First-principles data

[dielectric-dependent range-separated hybrid r2SCAN] Zr on Se's site in free-standing monolayer 2H-WSe2 (remark: such values missed their lab check): E(1+/0) - E_VBM = 0.42 eV, E_CBM - E(1+/0) = 2.16 eV, ε(+1/0) − E_vac = -5.35 eV
[HSE06 hybrid DFT] CuAu-I Ga0.5Al0.5As, Ni on the Al site (Ni_Al), ordered phase of the alloy (remark: less sure for a partly filled d or f shell; this method missed its lab check): E(0/1-) - E_VBM = 0.37 eV, E_CBM - E(0/1-) = 1.47 eV